Calculated properties

A C atom (in C4H10AlO4; bonded to 3 H and Al) of the adsorbed product of the step O-AlMe(OiPr)* + O3 → O-AlMe(OCMe2-OOOH)* (earlier: AlMe2(OiPr) monomer binds at O-H and loses Me as CH4) on α-cristobalite SiO2(101) with 4.9 Q³ silanols/nm² (adsorbed at an areal density of 0.61/nm²) was studied in HSE06 ΔSCF on r2SCAN+rVV10 geometries (remark: its lab check passed, but had no case like this; the product may have lower forms), where its C 1s binding energy (referenced to the vacuum level of the adsorbate-free surface, calibrated to one measured line) equals 288.97 eV.